First-principles data

An In atom (neighbours O at 2.06, 2.07, 2.12, 2.22, 2.37 and 2.42 Å; nearest metal Zn at 2.96 Å; 4.57 Å from the defect) at an O vacancy (charge +1; the missing O was bonded to 3 In and 1 Ga; nearest metals In at 1.7 Å, Ga at 2.0 Å, In at 2.5 Å, In at 2.5 Å and Zn at 3.3 Å) in reduced-density amorphous InGaZnO₄ (ρ = 5.53 g cm⁻³) was studied in HSE06 on r2SCAN geometries (remark: a learned potential made the glass; this form is never the stable one in HSE06), where its atomic s spin population ρ_s in the PAW sphere equals 0.002 electrons, its p-orbital spin population in the atom's PAW sphere equals 0.001 electrons and its spin-up minus spin-down d occupation in the atom's PAW sphere equals 0.001 electrons.